- β-Ga2O3 (space group C2/m) doped with 1.6×10²¹ cm⁻³ Pb (4.17% substitution on the Ga sublattice), periodic array of neutral dopants, site beside 6 O, at the undoped r2SCAN lattice, site symmetry m, no spin-orbit coupling: TASK on r2SCAN geometries (remark: not checked against measurements; another form is close in energy, and other methods may prefer it) calculated lowest unoccupied minus highest occupied band energy in the doped supercell over the k-point set 0.344 eV
- β-Ga2O3 [C2/m, #12], pair made of a Be dopant on a Ga site and a Ca dopant on a Ga site, charge -1, at a 4-fold site of Ga and a 6-fold site of Ga, C1 symmetry, atom: the defect's Be, with 4 O as neighbours: DFT-r2SCAN highest local vibrational mode (LVM) frequency with only this atom allowed to move 659 cm^-1, single-atom vibrational frequency along the axis of intermediate stiffness with all other atoms frozen 624 cm^-1, Einstein wavenumber along the softest principal axis (all other atoms fixed) 517 cm^-1
- aqueous [VF5(OH)]⁻/[VF5(OH)]²⁻ couple: ωB97M-V/SMD//B3LYP-D4 with no outer waters and a literature proton hydration energy (remark: this method missed its lab check; the method's mean absolute error on like measurements is 0.49 V) standard reduction potential on the SHE scale 1.77 V
- a-ZrO2-coated a-Al2O3, O vacancy (charge 0; 4.2 Å into the amorphous Al2O3 from the interface; nearest its centre are Al at 1.5 Å, Al at 1.8 Å and Al at 1.9 Å) in a stack: PBEsol on HSE06 geometries (remark: atoms' shifts narrowly missed their lab check; one small model of the interface) average initial-state O 1s BE shift due to the defect for 2 atoms 2.7 Å from its center -0.14 eV, initial-state contribution to the defect-induced O 1s binding-energy shift of an atom 2.8 Å from the defect's center 0.18 eV, initial-state contribution to the defect-induced O 1s binding-energy shift of an atom 2.9 Å from the defect's center -0.13 eV, initial-state O 1s core-electron binding energy shift (ΔCEBE) induced by the defect on one atom lying 3.1 Å from its centre, the lower in value of 2 classes at that radius -0.09 eV, initial-state O 1s core-electron binding energy shift (ΔCEBE) induced by the defect on one atom lying 3.1 Å from its centre, the higher in value of 2 classes at that radius 0.05 eV, average initial-state Al 2p BE shift due to the defect for 2 atoms 3.1 Å from its center 0.00 eV
- Zn/Mo(110), single adatom at a close-packed step: RPBE (remark: the same calculation in r2SCAN+rVV10 missed its lab check on barriers) hopping activation energy on the upper side of the step, on the terrace 0.182 eV, diffusion barrier for hopping along the lower step edge 0.283 eV, barrier for adatom descent by rolling over the step edge, from the upper-edge site 0.337 eV, saddle-point energy for hopping down the step relative to the terrace-diffusion saddle point 0.207 eV
- monoclinic ZrO2(001) hydroxylated to 7.5 bridged OH groups/nm², C atom (in C9H24N3Zr; bonded to 3 H and C; one of 3 alike) of the adsorbed product of the step O-H* + Zr(NEtMe)4 → O-Zr(NEtMe)3* + HNEtMe, coverage 0.93 per nm²: HSE06 ΔSCF on r2SCAN+rVV10 geometries (remark: its lab check passed, but had no case like this; the product may have lower forms) C 1s core-level binding energy (CLBE, from the surface's pre-adsorption vacuum level, aligned to one measured peak) 289.66 eV
- a-InGaZnO (In:Ga:Zn = 1:2:1), In atom (with a share of the trapped electrons; neighbours O at 2.06, 2.15, 2.33 and 2.64 Å; nearest metal Zn at 2.53 Å; 3.44 Å from the defect) at interstitial H (charge -1; as a hydroxyl; nearest metals Zn at 2.3 Å, Zn at 2.4 Å, Ga at 2.6 Å, Zn at 2.8 Å and Ga at 3.1 Å): DFT-r2SCAN (remark: not checked against measurements; a learned potential made the glass; metals trap two of the electrons, and in HSE06 such forms are almost never as stable as charge +1; without the cell's charged background, about 0.2 eV higher per unit of positive charge; with the core hole its sign may differ) initial-state In 1s core-level binding energy shift relative to the In average in the defect-free film 0.13 eV, defect-induced initial-state shift in the In 1s binding energy of the same atom -0.09 eV
- Si3H8* → SiH3SiH2SiH2* + H* on the Si-terminated tetragonal WSi2(112) surface with 9.6 CO/nm² preadsorbed, 1.24 nm² cell: RPBE//rev-vdW-DF2 (remark: the layer has a lower arrangement that the search missed; the surface itself rearranges; counts from the reactant's rearranged layer; the top may be too high, as its layer is in a higher form than the reactant's; the search may have missed a lower arrangement of the layer; may include a further rebuilding of the surface; the layer is metastable; only an estimate, as no saddle converged) saddle-point energy with respect to the gaseous reactant 1.92 eV
- BN [F-43m, #216], pair made of a Be dopant on a B site and a Mg dopant on a B site, charge -1, spin 1/2, about Cs symmetry, nucleus: N with 2 B at 1.49 Å, 1 Be at 1.64 Å and 1 Mg at 1.85 Å, with the most spin: DFT-HSE06 PAW-sphere p spin population of the atom 0.413 electrons
- Si-site vacancy in the interface region of SiO2 on a 4H-SiC(1-100) substrate, 5.6 Å into the 4H-SiC from interface 2, at a site bonded to 4 C: DFT-HSE06 (remark: one site in one model; the defect moves or rebonds away from this site; this method missed its lab check) +1/-1 CTL referenced to the VBM of amorphous SiO2 4.56 eV, E_C − E_t (+1/-1, a-SiO2) 2.91 eV
- cubic O3Y2 [Ia-3, #206], pair made of a Ca dopant on an Y site and a Zr dopant on an Y site, charge +1, spin 1/2, on the Y site with 6 O at a mean 2.28 Å and the Y site with 6 O at a mean 2.28 Å, about C1 symmetry, nucleus: O with 4 Y at 2.25 to 2.34 Å, 2.85 Å from the atom with the most spin: r2SCAN on HSE06 geometries (remark: in a test radical the isotropic part was over 25% off the all-electron value) ¹⁷O hyperfine coupling (A_xx + A_yy + A_zz)/3 -10.8 MHz, anisotropic ¹⁷O hyperfine coupling constant b (A∥ = a + 2b) -13.4 MHz
- clean InP(110), reaction Ga(C2H5)3(g) → Ga(C2H5)2* + C2H5* (dissociative adsorption; Ga(C2H5)2 goes to the P atom and C2H5 to the In atom) at two bonded surface atoms (bare In and bare P), 1.47 nm² cell: r2SCAN+rVV10 zero-point correction to the barrier height measured from the adsorbed reactants 0.01 eV, change in zero-point energy from the separated reactants to the transition state 0.01 eV, vibrational zero-point contribution to the adsorption energy ΔE_ads in the pre-reaction complex 0.00 eV, zero-point-energy change from the separated reactants to the product 0.01 eV
- OH/H2O-terminated AlN(0001) (3:1 ratio, all topmost Al sites occupied), etch step *Al + *OH + HCl(g) + H2O(g) → *Al-Cl + H2O(g) + H2O(g) (HCl turning OH into H2O, with H2O as the proton's relay), 1.00 nm² cell: rev-vdW-DF2//r2SCAN+rVV10 (remark: not checked against measurements; a better way to the gas may need less; a higher saddle may lie on the way; a lower path may exist; other bonds change too; the polar slab has an unscreened field; the saddle covers only a later part of the step; the surface is metastable, as it has a lower form) largest forward energy span between any two states of the reaction profile, including desorption 3.22 eV
- 4H-CSi, pair made of a Ga dopant on a Si site and a vacant Si site, on the hexagonal site of Si and the hexagonal site of Si, net spin 1 μB at charge 0 and 2 μB at charge -1, in a metastable form at charge -1: HSE06 + one-dimensional multiphonon theory (remark: the same atoms are lower as another defect; may be a broken-symmetry spin state; the spin is unsure; the pair isn't bound at some charges; other routes probably dominate; such values missed their lab check badly, and real capture can be far faster) hole trapping cross-section at 300 K, direct multiphonon mechanism, trap charge -1 before capture 4.3e-15 cm², hole trapping cross-section at 150 K, direct multiphonon mechanism, trap charge -1 before capture 6.7e-15 cm², hole trapping cross-section at 450 K, direct multiphonon mechanism, trap charge -1 before capture 4e-15 cm², C_p (300 K, direct multiphonon capture, defect charge q = -1 before capture) 3.9e-08 cm³/s, activation energy of the hole capture cross section near 300 K for charge state -1 -0.01 eV
- Al3Ir [P63/mmc], free-standing 0.77 nm thick (0001) film, 6 atomic layers, both faces Al-terminated and cut 1.32 Å above the next Al/Ir layer: DFT-r2SCAN (remark: magnetic here, unlike the bulk, perhaps spuriously; another spin state competes) largest atomic moment, m_max 0.10 μB, lowest site magnetic moment (largest moment taken as positive) -0.10 μB, sum of local magnetic moments per 8-atom cell 0.00 μB
- the reaction AlH3(N(CH3)3)* → AlH3* + N(CH3)3* on Al/Ni-terminated NiAl(110) precovered with 2.4 dmap per nm², 1.64 nm² cell, dmap: 1-dimethylamino-2-propoxide: harmonic transition-state theory on RPBE//rev-vdW-DF2 (remark: the layer has a lower arrangement that the search missed; the barrier may be far too high, as the path may not begin at the reactant's lowest pose; any barrier to entering the layer is left out; may be too fast, as any rise to the separated fragments isn't counted) log₁₀ of the reaction probability per gas-surface collision at 300 °C, without blocking by the layer -10.5
- Si2Zr [Cmcm, #63], decohesion between adjacent (101) planes, C49 structure, axes c < a < b, a cut that shares one atomic plane's atoms between the two sides, with Si outermost on one side and Zr and Si on the other: PBEsol on rescaled r2SCAN geometries (remark: not checked against measurements; this cut was chosen for its relaxed work, and a flat one may break fewer bonds) rigid W_sep (both faces together, unrelaxed) 4.24 J m⁻², peak cohesive stress in unrelaxed cleavage, approximated by the stress at r2SCAN's peak-stress opening 27.2 GPa
- bilayer of MoSiGeN4 (N-Si-N-Mo-N-Ge-N from the bottom) on MoSi2N4 in AbBcBbA BaAcAaB stacking, sites lettered from the bottom, anions in capitals, strained to a common lattice: rev-vdW-DF2 with spin-orbit coupling (remark: not checked against measurements) valence band maximum at the Γ point with respect to the top-surface vacuum level -6.018 eV, layer-projected weight of the valence band maximum (VBM) on layer 1 from the bottom 48 %, layer-projected weight of the valence band maximum (VBM) on layer 2 from the bottom 52 %, vacuum-aligned CBM at K (top-side vacuum reference) -4.519 eV, fraction of the CBM probability density in layer 1 from the bottom 0.00 %, fraction of the CBM probability density in layer 2 from the bottom 100 %
- gas-phase dissociative ionization e⁻ + Hf(NiPr2)(OMe)3 → Hf(NiPr2)(OMe)2⁺ (rearranged) + OCH3 + 2 e⁻: ωB97M-V//ωB97X-D3(BJ) (remark: not checked against measurements) reaction threshold energy from thermochemistry at 0 K 10.41 eV
- gas-phase dissociation SeCl(NHtBu) → Se(NHtBu) + Cl: PBE0-D3(BJ)//ωB97X-D3(BJ) (remark: not checked against measurements) ΔE_diss(0 K) 2.58 eV
- the gas-phase dissociation ZrPh(OMe)3 → ZrPh(OMe)2 + OCH3: B2GP-PLYP-D3(BJ)//ωB97X-D3(BJ) (remark: not checked against measurements) ΔE_diss(0 K) 5.15 eV
- PtAl2 [Fm-3m], fluorite-type structure, under a constant hydrostatic tension of 2 GPa, in tension along [100], other stresses relaxed, stress and strain counted from the hydrostatic state: DFT-r2SCAN (remark: past the first instability in r2SCAN) true tensile stress σ at ε = 25% 20.9 GPa, true tensile stress σ at ε = 27.5% 23.1 GPa, true tensile stress σ at ε = 30% 25.3 GPa, true tensile stress σ at ε = 32.5% 27.6 GPa, true tensile stress σ at ε = 35% 29.8 GPa, true tensile stress σ at ε = 37.5% 31.6 GPa
- InSb (space group F-43m) doped with 4.5×10²⁰ cm⁻³ B occupying 3.12% of the In sublattice, periodic array of neutral dopants, at the undoped r2SCAN+rVV10 lattice, no spin-orbit coupling: LAK on r2SCAN geometries (remark: not checked against measurements) impurity potential seen by electrons 0.74 eV from E_C at a crystal momentum transfer of 0.83 Å⁻¹ (rms matrix element × V_cell) 250 eV Å³
- amorphous indium gallium oxide with an atomic In:Ga ratio of 1:5, O atom (bonded to 3 Ga; 3.92 Å from the defect) at interstitial H (charge -1; as a hydroxyl; nearest metals Ga at 2.5 Å, Ga at 2.6 Å, Ga at 2.8 Å, Ga at 3.0 Å and Ga at 3.2 Å): DFT-r2SCAN (remark: not checked against measurements; a learned potential made the glass; metals trap two of the electrons, and in HSE06 such forms are almost never as stable as charge +1; includes a lasting rearrangement of the glass; without the cell's charged background, about 0.2 eV higher per unit of positive charge; with the core hole its sign may differ) initial-state O 1s core-level binding energy shift relative to the O average in the defect-free film 0.07 eV, defect-induced initial-state shift in the O 1s binding energy of the same atom -0.34 eV
- zeta-Nb2O5, Co interstitial: r2SCAN with HSE06 band edges (remark: a lower state may be missing) E_ZPL (electron capture, initial charge +4) 2.98 eV, relaxation energy E_rel (electron capture, initial charge +4) 0.73 eV, mean phonon energy of the q → q − 1 electron-capture transition with q = +4 66 meV, Huang–Rhys factor (lower bound) for electron capture in the +4 charge state 10.9, classical activation energy for non-radiative electron capture by a centre of charge +4 1.75 eV, PL band width W(300 K) for electron capture by the +4 state 0.56 eV
- an extra Hf atom in amorphous Ta75Si25, relaxed from the largest voids, mean over sites: RPBE on r2SCAN geometries (remark: the same calculation in r2SCAN missed its lab check; a learned potential made the glass; single hops understate the barrier to diffusion) migration barrier of the lowest-energy single hop, relative to its starting site 1.57 eV, solution energy at the saddle point of the lowest-barrier hop, relative to bulk Hf 3.19 eV
- Mo3Si [Pm-3n, #223], Zr dopant on a Mo site: PBEsol on r2SCAN geometries (remark: not checked against measurements) Zr impurity formation energy, referenced to bulk Zr and bulk Mo -0.11 eV
- polar orthorhombic (Pca21) HfO2 with Ce on 12.5% of the cation sites, clamped to the polar phase's (001) plane at -2% biaxial strain, in its own lowest orientation, one quasi-random Hf28Ce4O64 cell: r2SCAN+rVV10 cell volume normalized per cation site 34.01 Å³, average in-plane normal stress, (σ_1 + σ_2)/2, tension positive -1.5 GPa
- α-cristobalite SiO2(101) with 4.9 single silanols per nm², O atom (in C3H11AlNO3; bonded to O and Al; accepting an H bond from O) of the adsorbed product of the step O-AlH2(NMe3)* + O3 → O-AlH(NMe3)(OOOH)* (earlier: AlH3(NMe3) binds at O-H and loses H as H2), coverage 0.61 per nm²: PBEsol ΔSCF on r2SCAN+rVV10 geometries (remark: not checked against measurements; the product may have lower forms; less sure, as electrons probably drifted into a level that the hole pulls down) O 1s BE shift (reference: O attached to O in O3 vapor) -2.81 eV
- hexagonal La2O3 [P-3m1], Hf on La's site next to N on O's site, charge -2, on the O site with 4 La at 2.37 to 2.45 Å, atom: N with 1 Hf at 2.02 Å and 4 La at 2.44 to 3.28 Å, part of the defect: PBEsol ΔSCF on r2SCAN geometries (remark: such values missed their lab check) N 1s binding energy minus that of nitrogen substituting for oxygen in charge state -1 0.15 eV
- a free-standing (010) film of 6 cation layers cut from polar orthorhombic (Pca21) ZrO2, polar axis c, 2×1 cell, bare, doped with 2 Gd for Zr and 1 O vacancy per 54 Å² cell, dopants in the outermost cation layer: one-shot HSE06 on r2SCAN+rVV10 orbitals and geometries (remark: the same calculation in r2SCAN+rVV10 missed its lab check; the doped film is only metastable with the dopants in the middle; includes a rearrangement of a face with the dopants in the middle) segregation energy E_seg relative to the centre of the film (negative if favourable) 0.214 eV per Gd
- MgO, pair made of a Li dopant on a Mg site and a Sc dopant on a Mg site, charge +1, spin 1/2, about Cs symmetry, nucleus: O with 6 Mg at 2.08 to 2.13 Å, 2.94 Å from the atom with the most spin, mean of 2 alike: r2SCAN on HSE06 geometries (remark: HSE06, which gave the structure, may spread the hole too far; in a test radical the isotropic part was over 25% off the all-electron value) ¹⁷O hyperfine coupling (A_xx + A_yy + A_zz)/3 -3.11 MHz, anisotropic ¹⁷O hyperfine coupling constant b (A∥ = a + 2b) -5.54 MHz